tetragonal Fe3NiPt12 (space group P4/mmm) / DFT-r2SCAN / magnitude of the Fe spin magnetic moment with spin-orbit coupling: 3.55 μB / magnitude of the Ni spin magnetic moment with spin-orbit coupling: 0.91 μB / spin contribution to the total magnetic moment with SOC: 15.58 μB per formula unit
tetragonal MgNi2Si2 (space group I4/mmm) / DFT-r2SCAN / maximum ρλ over the transport axes: 10.7 ×10⁻¹⁶ Ω m²
tetragonal HfPd14Cu (space group P4/mmm) / DFT-r2SCAN / EFG Vzz (Hf): -3.74 ×10²¹ V/m² / electric field gradient asymmetry η at the hafnium nucleus: 0.00 / Hf quadrupolar coupling magnitude: 305 MHz / highest Hf NQR frequency: 65.4 MHz / EFG Vzz (Cu): 0.83 ×10²¹ V/m² / electric field gradient asymmetry η at the copper nucleus: 0.00
Pd6ZnSb (space group P4/mmm) / DFT-r2SCAN / shear modulus: 44.5 GPa / elastic modulus (E): 123 GPa / Poisson ratio: 0.38 / ρ: 11.2 g/cc / incompressibility K: 167 GPa / elastic anisotropy index Aᵁ: 1.6